DFT results

interstitial H in amorphous In-Ga oxide (In:Ga = 3:1) (180-atom sample no. 8) was studied in DD-PBE0 + transition-state theory with r2SCAN prefactors (remark: a learned potential made the glass; the activation energy is too high, to judge by measurements), where its log10 of the defect diffusivity in cm²/s, charge +1, 100 °C equals -21.8, its log10 of the defect diffusivity in cm²/s, charge +1, 200 °C equals -17.5, its log10 of the defect diffusivity in cm²/s, charge +1, 300 °C equals -14.7 and its log10 of the defect diffusivity in cm²/s, charge +1, 400 °C equals -12.8.
the Al vacancy on Al/Ta-terminated D022 Al3Ta(112) (ideal cut) was studied in RPBE + transition-state theory with r2SCAN vibrations (remark: the same calculation in r2SCAN missed its lab check on pure metals' adatoms; its lowest form is Ta vacancy plus Ta on Al's site), where its log10 of the surface-defect hopping diffusivity in cm²/s at 300 °C, transverse to [11-1] equals -16.4, its log10 of the surface-layer thickness–diffusivity product for mass transport (δD, cm^3 s^-1), 100 °C, across [11-1], at exact stoichiometry equals -45.9, its log10 of the surface-layer thickness–diffusivity product for mass transport (δD, cm^3 s^-1), 300 °C, across [11-1], at exact stoichiometry equals -33.0 and its log10 of the surface-layer thickness–diffusivity product for mass transport (δD, cm^3 s^-1), 400 °C, across [11-1], at exact stoichiometry equals -29.4.
Within DFT-r2SCAN, H_i in low-density a-InGaZnO4 (ρ = 5.24 g/cm³) (S1 (168-atom structural model)) (remark: a learned potential made the glass; not checked against measurements; the RPA puts such levels lower in energy) is found to have a (+1/-1) transition level below the conduction band minimum (most stable site for each charge state, hydride only for charge -1) of -0.63 eV and a (+1/-1) charge transition level below the conduction band minimum, between the most stable site of each charge state of -0.33 eV.
An isolated [111] nanowire with a diameter of 0.6 nm, made of Mo3Al (No. 223) (16 atoms per unit cell, composition Al4Mo12) was studied in DFT-r2SCAN (remark: magnetic here, unlike the bulk, perhaps spuriously; functionals differ widely on its moments; its moments gain little, and may vanish with more k-points), where its density of states at the Fermi level equals 0.418 states/(eV atom).
Oxygen atoms inserted at random interstitial positions in copper (No. 225) (5.8 for every 100 atomic sites of the perfect crystal) was studied in DFT-PBEsol, where its typical O–O NN distance equals 3.24 Å, its typical shortest O–Cu distance for each O atom equals 1.96 Å and its typical Cu–Cu NN distance equals 2.46 Å.
An O atom (bonded to 3 In and 1 Zn; 2.57 Å from the defect) at interstitial H (charge -1; as H on metal; nearest metals In at 1.9 Å, In at 1.9 Å, In at 2.1 Å, In at 3.0 Å and In at 3.2 Å) in amorphous oxide of In and Zn in the atomic ratio 5:1 was studied in LAK on r2SCAN geometries (remark: such values missed their lab check; a learned potential made the glass; usually not the lowest form at this charge), where its C_Q (e²qQ/h) of ¹⁷O equals -1.64 MHz.
Within DFT-HSE06, As on Al's site in wurtzite AlN (P63mc) (charge -1, spin 1/2, about Cs symmetry, nucleus: Al with 4 N at 1.89 to 1.90 Å, 2.81 Å from the atom with the most spin, mean of 2 alike) (remark: this charge is never the stable one; the isotropic part lacks core polarization) is found to have a principal ²⁷Al hyperfine coupling of smallest magnitude of 1.54 MHz, a ²⁷Al principal hyperfine constant A_ii (middle in magnitude) of -4.12 MHz and an aluminum-27 A-tensor principal value with the largest magnitude of -4.64 MHz.
Mo(CO)6 adsorbed on a full inhibitor layer of (dimethylamino)trimethylsilane (bound by SiMe3(NMe2) + H* → SiC3H9* + C2H7N; 2.8 per nm²) on a-SiO2 slab with 4.1 surface OH per nm² (1.45 nm² supercell, gas pressure 10 Pa) was studied in transition-state theory on rev-vdW-DF2//r2SCAN+rVV10 (remark: not checked against measurements; one patch of a glass that a learned potential made; the slab has a lower form; with estimated vibrations), where its log10 of the equilibrium fractional coverage by the intact molecule at 250 °C, ignoring reactions equals -8.9.